1. a-InGaZnO (In:Ga:Zn = 1:1:4), O atom (bonded to 2 In, 1 Ga and 1 Zn at 1.83 to 2.55 Å), quenched sample no. 3, free of defects: HSE06 on r2SCAN geometries (remark: such values missed their lab check; a learned potential made the glass) ¹⁷O NMR quadrupolar coupling parameter C_Q 3.38 MHz
2. amorphous In-Ga-Zn oxide (In:Ga:Zn = 4:1:1), O atom (bonded to 3 In; 2.73 Å from the defect) at an O vacancy holding two H (charge 0; as two H on metals; the missing O was bonded to 4 In; nearest metals In at 2.2 Å, In at 2.2 Å, In at 2.2 Å, In at 2.3 Å and In at 3.7 Å): HSE06 on r2SCAN geometries (remark: such values missed their lab check; a learned potential made the glass; includes a lasting rearrangement of the glass) ¹⁷O NMR quadrupolar coupling parameter C_Q 5.36 MHz
3. reduced-density amorphous InGaZnO4 (ρ = 4.75 g cm⁻³), O atom (bonded to 1 In, 1 Ga and 2 Zn at 1.87 to 2.26 Å), quenched sample no. 8, free of defects: r2SCAN with semicore states (remark: such values missed their lab check; a learned potential made the glass) ¹⁷O NMR quadrupolar coupling parameter C_Q -4.13 MHz
4. amorphous In-Zn oxide (In:Zn = 1:5), O atom (bonded to 1 In and 3 Zn; 3.90 Å from the defect) at an O vacancy (charge +2; the missing O was bonded to 3 In; nearest metals In at 2.1 Å, In at 2.3 Å, In at 2.9 Å, Zn at 2.9 Å and Zn at 3.1 Å): LAK on r2SCAN geometries (remark: such values missed their lab check; a learned potential made the glass; includes a lasting rearrangement of the glass) ¹⁷O NMR quadrupolar coupling parameter C_Q 2.58 MHz
5. amorphous In-Ga-Zn oxide (In:Ga:Zn = 5:1:3), O atom (bonded to 3 In and 1 Zn; 2.76 Å from the defect) at interstitial H (charge +1; as a hydroxyl; nearest metals Zn at 2.4 Å, In at 2.7 Å, In at 2.9 Å, In at 2.9 Å and In at 2.9 Å): LAK on r2SCAN geometries (remark: such values missed their lab check; a learned potential made the glass; includes a lasting rearrangement of the glass) ¹⁷O NMR quadrupolar coupling parameter C_Q 2.96 MHz
6. a-InGaZnO (In:Ga:Zn = 1:1:2), O atom (bonded to 2 Ga and 1 Zn; 3.37 Å from the defect) at an O vacancy (charge +2; the missing O was bonded to 2 Ga and 1 Zn; nearest metals Zn at 1.9 Å, Ga at 2.2 Å, Zn at 2.5 Å, Zn at 2.6 Å and Ga at 2.9 Å): HSE06 on r2SCAN geometries (remark: such values missed their lab check; a learned potential made the glass; includes a lasting rearrangement of the glass) ¹⁷O NMR quadrupolar coupling parameter C_Q 5.49 MHz
7. amorphous In-Ga-Zn oxide (In:Ga:Zn = 2:2:1), O atom (bonded to 1 In, 1 Ga and 1 Zn at 1.82 to 2.09 Å), defect-free, quenched sample 8: r²SCAN (remark: such values missed their lab check; a learned potential made the glass) ¹⁷O NMR quadrupolar coupling parameter C_Q 6.09 MHz, EFG asymmetry parameter η 0.72
8. a-InGaZnO (In:Ga:Zn = 3:1:2), O atom (bonded to 2 In, 1 Ga and 1 Zn at 1.88 to 2.27 Å), quenched sample no. 2, free of defects: r2SCAN with semicore states (remark: such values missed their lab check; a learned potential made the glass; the sign means little, as η is near 1) ¹⁷O NMR quadrupolar coupling parameter C_Q 2.13 MHz
9. non-crystalline Ga2O3, O atom (bonded to 3 Ga; 3.86 Å from the defect) at an O vacancy holding one H (charge +1; as H on metal; the missing O was bonded to 3 Ga; nearest metals Ga at 1.8 Å, Ga at 2.0 Å, Ga at 2.3 Å, Ga at 3.1 Å and Ga at 3.2 Å): HSE06 on r2SCAN geometries (remark: such values missed their lab check; a learned potential made the glass) ¹⁷O NMR quadrupolar coupling parameter C_Q 5.09 MHz
10. a-InGaZnO (In:Ga:Zn = 10:1:1), O atom (bonded to 3 In and 1 Zn; 2.45 Å from the defect) at an O vacancy (charge +2; the missing O was bonded to 3 In and 1 Zn; nearest metals Zn at 2.3 Å, In at 2.3 Å, In at 2.4 Å, In at 2.7 Å and Zn at 3.1 Å): r²SCAN (remark: such values missed their lab check; a learned potential made the glass) ¹⁷O NMR quadrupolar coupling parameter C_Q -4.06 MHz, EFG asymmetry parameter η 0.62
11. a-InGaZnO (In:Ga:Zn = 3:1:1), O atom (bonded to 1 In and 2 Ga; to 2 In and 2 Ga without the defect; 2.61 Å from the defect) at an O vacancy holding two H (charge +2; as one H on metal and a hydroxyl; the missing O was bonded to 1 In and 3 Zn; nearest metals In at 2.0 Å, Zn at 2.1 Å, Zn at 2.3 Å, Zn at 2.8 Å and Zn at 3.1 Å): LAK on r2SCAN geometries (remark: such values missed their lab check; a learned potential made the glass) ¹⁷O NMR quadrupolar coupling parameter C_Q 3.75 MHz
12. a-InGaZnO (In:Ga:Zn = 2:1:3), O atom (bonded to 3 In and 1 Zn; 2.83 Å from the defect) at an O vacancy (charge +2; the missing O was bonded to 2 In and 2 Zn; nearest metals Zn at 2.5 Å, Zn at 2.5 Å, In at 2.5 Å, In at 3.0 Å and Zn at 3.1 Å): HSE06 on r2SCAN geometries (remark: such values missed their lab check; a learned potential made the glass) ¹⁷O NMR quadrupolar coupling parameter C_Q -2.96 MHz
13. a-InGaZnO (In:Ga:Zn = 4:2:3), O atom (bonded to 4 Zn; 3.32 Å from the defect) at an O vacancy (charge 0; the missing O was bonded to 1 In, 1 Ga and 1 Zn; nearest metals Ga at 1.5 Å, Zn at 1.6 Å, In at 2.1 Å, In at 3.2 Å and In at 3.4 Å): LAK on r2SCAN geometries (remark: such values missed their lab check; a learned potential made the glass) ¹⁷O NMR quadrupolar coupling parameter C_Q -2.50 MHz
14. a-In-Zn-O (cation ratio In:Zn = 5:1), O atom (bonded to 4 In at 2.15 to 2.33 Å), quenched sample no. 1, free of defects: r2SCAN with semicore states (remark: such values missed their lab check; a learned potential made the glass) ¹⁷O NMR quadrupolar coupling parameter C_Q -2.53 MHz
15. amorphous In-Ga oxide (In:Ga = 3:1), O atom (bonded to 2 In and 1 Ga; to 3 In and 1 Ga without the defect; 2.05 Å from the defect) at an O vacancy (charge 0; the missing O was bonded to 4 In; nearest metals In at 1.9 Å, In at 2.1 Å, In at 2.3 Å, In at 3.0 Å and Ga at 3.2 Å): HSE06 on r2SCAN geometries (remark: such values missed their lab check; a learned potential made the glass; it may ionize in a larger cell) ¹⁷O NMR quadrupolar coupling parameter C_Q 3.53 MHz
16. a-InGaZnO (In:Ga:Zn = 2:1:2), O atom (bonded to 2 In, 1 Ga and 1 Zn; 3.53 Å from the defect) at an O vacancy holding two H (charge +2; as one H on metal and a hydroxyl; the missing O was bonded to 2 In and 2 Zn; nearest metals In at 2.2 Å, In at 2.6 Å, Zn at 2.7 Å, Zn at 3.0 Å and In at 3.8 Å): r²SCAN (remark: such values missed their lab check; a learned potential made the glass; the structure isn't a minimum in HSE06; the sign means little, as η is near 1) ¹⁷O NMR quadrupolar coupling parameter C_Q -0.73 MHz, EFG asymmetry parameter η 0.99
17. non-crystalline In2O3, O atom (bonded to 4 In; 3.23 Å from the defect) at an O vacancy (charge +2; the missing O was bonded to 4 In; nearest metals In at 2.1 Å, In at 2.2 Å, In at 2.3 Å, In at 2.7 Å and In at 3.5 Å): r²SCAN (remark: such values missed their lab check; a learned potential made the glass; the structure isn't a minimum in HSE06; includes a lasting rearrangement of the glass; the sign means little, as η is near 1) ¹⁷O NMR quadrupolar coupling parameter C_Q 2.48 MHz, EFG asymmetry parameter η 0.94
18. a-Ga-Zn-O (cation ratio Ga:Zn = 5:1), O atom (bonded to 3 Ga; 3.53 Å from the defect) at interstitial H (charge +1; as a hydroxyl; nearest metals Ga at 2.3 Å, Ga at 2.4 Å, Ga at 2.5 Å, Ga at 2.5 Å and Ga at 3.1 Å): r²SCAN (remark: such values missed their lab check; a learned potential made the glass) ¹⁷O NMR quadrupolar coupling parameter C_Q -4.95 MHz, EFG asymmetry parameter η 0.85